formula  space group  system  method  remark  highest-frequency Γ mode without LO–TO splitting [cm-1]
Sc$_3$GeSe$_2$  Immm  uniaxial strain ∥ [100]: +3%  DFT-r2SCAN  without LO-TO splitting  252
Ba$_2$GeTe$_4$  P2$_1$/m  -  DFT-HSE06  without LO-TO splitting  241
Al$_2$SbBi  I$\bar{4}$2d  -  PET-OMAD-S (machine-learned potential)  without LO-TO splitting  325
InAuCu$_2$Sn$_8$ intermetallic  I4/mmm  -  DFT-HSE06  without LO-TO splitting  148
Zr$_2$NiIn intermetallic  P4/mmm  -  DFT-HSE06  without LO-TO splitting  179
barium phosphide (BaP$_3$)  C2/m  -  DFT-HSE06  without LO-TO splitting  466
Au3SbSe4  P-43m  -  DFT (LDA)  without LO-TO splitting  178
hafnium aluminum carbide (HfAlC$_2$)  P4/mmm  uniaxial strain ∥ [001]: +2.4%  DFT-PBEsol  without LO-TO splitting  602